First-principles data

Compound & Space group & Case & Method & Result \\
\hline
rhombohedral Be2BO3H & R-3c, No. 167 & -3% biaxial strain in the (0001) plane & DFT-HSE06 & V/N 9.2 Å^3/atom \\
rhombohedral W3Ta2 & R-3m, No. 166 & -4.5% uniaxial strain along [0001] & DFT-HSE06 & computed energy band gap 0.00 eV \\